DFT results

1. CuSrGe₂ (R3̄m): BEEF-vdW theoretical band gap 0.0 eV
2. NbHfC (P3m1): DFT (LDA) volume 14 Å³/atom
3. Nb₂TaN₃ (P6₃/mmc): HISS theoretical band gap 0.0 eV
4. IrCr₇ (I4/mmm): PET-OMat-S (machine-learned potential) elastic constant C44 103.5 GPa, Poisson's ratio (Hill average) 0.287, longitudinal speed of sound in a polycrystal 5.993 km/s, transverse speed of sound in a polycrystal 3.274 km/s, elastic Debye temperature 474.6 K